partially Cl-substituted Si(110):H (one H per top Si atom, 4.8 H nm⁻² exchanged for Cl), reaction H(surface) + HCl(g) → Cl(surface) + H2(g), cell area 1.25 nm²; RPBE//r²SCAN+rVV10 (remark: r2SCAN+rVV10 missed its lab check on metals); average reaction energy from zero to this coverage: -0.50 eV; interval-averaged reaction energy (coverage from 2.4/nm² to the current coverage): -0.45 eV
rearranged bare monoclinic HfO2(001) after adsorption of 0.9 HF/nm², reaction HF(g) → HF(surface, split or whole), cell area 1.05 nm²; HSE06//r²SCAN+rVV10 (remark: not checked against measurements); average reaction energy from zero to this coverage: -2.62 eV
Cl-covered Al(100) at a coverage of 0.8 Cl atoms/nm², starting from the clean surface, reaction HCl(g) → Cl(surface) + 1/2 H2(g), cell area 1.27 nm²; r²SCAN+rVV10 (remark: this method missed its lab check); average reaction energy from zero to this coverage: -1.25 eV
Cl-covered Cu(110) at a coverage of 16.7 Cl atoms/nm², starting from the clean surface, reaction HCl(g) → Cl(surface) + 1/2 H2(g), cell area 0.72 nm²; rev-vdW-DF2//r²SCAN+rVV10 (remark: r2SCAN+rVV10 missed its lab check; a rebuilt layer, which a real surface needn't reach); average reaction energy from zero to this coverage: -0.63 eV
4H-SiC(0001) surface with one OH on every topmost Si atom, after substitution of F for 6.1 OH per nm², reaction OH(surface) + HF(g) → F(surface) + H2O(g), cell area 0.98 nm²; r²SCAN+rVV10 (remark: this method missed its lab check on metals; on the hexagonally stacked one of this polytype's two terraces; the starting surface has a lower form); average reaction energy from zero to this coverage: -0.24 eV; interval-averaged reaction energy (coverage from 3.1/nm² to the current coverage): -0.24 eV
HF-adsorbed fluorinated w-ZnO(10-10) (rearranged, with surface F, 1.5 HF/nm²), reaction HF(g) → HF(surface, split or whole), cell area 1.34 nm²; rev-vdW-DF2//r²SCAN+rVV10 (remark: not checked against measurements; a rebuilt layer, which a real surface needn't reach); average reaction energy from zero to this coverage: -1.17 eV; interval-averaged reaction energy (coverage from 0.7/nm² to the current coverage): -1.18 eV
(101) surface of α-cristobalite SiO2 with 4.9 single silanols per nm², after replacing 3.7 OH per nm² with Cl, reaction OH(surface) + 1/2 Cl2(g) → Cl(surface) + 1/2 O2(g) + 1/2 H2(g), cell area 1.63 nm²; rev-vdW-DF2//r²SCAN+rVV10 (remark: not checked against measurements); average reaction energy from zero to this coverage: 1.74 eV
β-Si3N4(10-10) after exchange of 0.8 N/nm² for F at a F:N ratio of 3:1, starting from the bare surface, reaction N(surface) + 3/2 F2(g) → 3 F(surface) + 1/2 N2(g), cell area 1.32 nm²; RPBE//r²SCAN+rVV10 (remark: not checked against measurements; a rebuilt layer, which a real surface needn't reach); average reaction energy from zero to this coverage: -15.87 eV
Ir(111), with a quarter layer of O in fcc hollows (2×2), after adsorbing 15.7 Cl per nm², reaction 1/2 Cl2(g) → Cl(surface), 1.02 nm² cell; RPBE//r²SCAN+rVV10 (remark: r2SCAN+rVV10 missed its lab check; a rebuilt layer, which a real surface needn't reach); average reaction energy from zero to this coverage: -0.35 eV; interval-averaged reaction energy (coverage from 11.8/nm² to the current coverage): 0.14 eV
rearranged form of amorphous Al2O3 with OH, after replacing 0.9 OH per nm² by Br, reaction OH(surface) + 1/2 Br2(g) → Br(surface) + 1/2 O2(g) + 1/2 H2(g), 1.11 nm² cell; RPBE//r²SCAN+rVV10 (remark: not checked against measurements; one patch of a glass that a learned potential made); average reaction energy from zero to this coverage: 1.63 eV
AlN(10-10), with one OH on each top Al and one H on each top N, after adsorbing 2.2 HF per nm², reaction HF(g) → HF(surface, split or whole), cell area 0.93 nm²; RPBE//r²SCAN+rVV10 (remark: not checked against measurements; a rebuilt layer, which a real surface needn't reach; the starting surface has a lower form); average reaction energy from zero to this coverage: -1.71 eV; interval-averaged reaction energy (coverage from 1.1/nm² to the current coverage): -1.16 eV
initially bare amorphous InGaZnO4, after replacing 1.7 O per nm² by S, reaction O(surface) + H2S(g) → S(surface) + H2O(g), 1.16 nm² cell; r²SCAN+rVV10 (remark: not checked against measurements; one patch of a glass that a learned potential made); average reaction energy from zero to this coverage: -1.39 eV; interval-averaged reaction energy (coverage from 0.9/nm² to the current coverage): -1.34 eV